Calculated properties

* Fe5B2Pb (space group I4/mcm, no. 140): MS-B86bl net magnetization 1.22 Bohr magnetons per atom
* HfSnSe2Te2 (space group Pm), -1% biaxial strain in the (001) plane: r2SCAN+D3(BJ) distance from Se to its farthest first-shell neighbor 2.853 Å, relative change in the (001) interplanar spacing 0.797 %
* Sr2CoNbO6 (space group Fm-3m, no. 225): r2SCAN+SOC (remark: doubtful) hole effective mass (harmonic mean over directions) 3.167 m0
* HfFe2 (space group Fd-3m, no. 227), using the HfMo2 cell parameters: HISS net magnetization 1.37 Bohr magnetons per atom; vs experiment: unstrained HfFe2 (MgCu2 type, Fd-3m): saturation moment per atom 0.973 μB